Q: What does r²SCAN-D4/SMD//B3LYP-D4 with no outer waters give for the aqueous conversion of [Fe(C2H4NO2)2(H2O)2] (octahedral, quintet, ligand bound by 2 amine N and 2 carboxyl O) to [Fe(C2H4NO2)2(H2O)3] (octahedral, quintet, ligand bound by 2 amine N and 1 carboxyl O) (balanced by liquid water; ligand, in any protonation state: glycinate) (remark: not checked against measurements)?
A: The standard Gibbs energy change at 25 °C is 25.0 kJ/mol.